First-principles data

monoclinic lead hafnium oxide(110) slab (C2/m), 14.9 Å film / DFT (PBEsol) / E_surf: 0.62 J/m^2
monoclinic Sn3Ge5Si4 (Cm), Al substituting for Ge (site 5 of 5), 1 in 15 / AM05 (remark: doubtful: it includes the strain energy of another functional's geometry) / substitutional energy: 0.31 eV